Calculated properties

Crystal; Space group; Method; Remark; ΔH_mix relative to HgO (Pnma) and CdO (Pnma) [meV per atom]
Cd3Hg5O8; P1; r2SCAN+D3(BJ); -; 11.29
CdHg3O4; Pm; RPA@r2SCAN; doubtful: the cell and its end members may not have kept one structure; 49.49